Simulation summary

- wolframite-type ScTaO4: GGA-PBE mean distance between the scandium site and the 8 closest atoms 2.410 Å
- BeZnO2 [P3m1, no. 156], +0.75% biaxial strain in the (0001) plane: GGA-PBE (remark: without LO-TO splitting) highest Γ-point phonon frequency 819 1/cm